With MS-PBEl, we obtain for Mo2IrRh (space group Cmmm) an enthalpy of formation of -0.27 eV/atom.